First-principles data

Q: What does r2SCAN+rVV10 give for beta-K2SO4-type Cs2SeO4 (Pnma)?
A: The shear modulus of elasticity is 14 GPa and the elastic modulus is 36 GPa.

Task: estimate the DFT (r2SCAN) result for SrTa2Ir2 (I4/mmm).
Answer: shear modulus of elasticity 60 GPa and elastic modulus 157 GPa